Simulation summary

LAK on r²SCAN geometries predicts that an O atom (bonded to 2 In and 1 Zn; 2.92 Å from the defect) at an O vacancy holding one H (charge +1; as H on metal; the missing O was bonded to 1 Ga and 3 Zn; nearest metals Zn at 1.8 Å, Zn at 1.9 Å, Zn at 2.6 Å, Ga at 3.0 Å and In at 3.4 Å) in am-InGaZnO4 (remark: such values missed their lab check; a learned potential made the glass) has a C_Q (e²qQ/h) of ¹⁷O of 5.49 MHz.